Crystal	Case	Theory	Remark	Binding energy (positive if bound) relative to 2 separate atoms of interstitial H 8.4 Å into the Si (Fermi level at the CBM of Si) [eV]
a Si vacancy with added 2 H near the interface of Si2N2O on Si(001)	3.5 Å into the Si from interface 1	HSE06	one site in one model; includes a wider rearrangement of the stack; a broken-symmetry spin state; not checked against measurements	4.74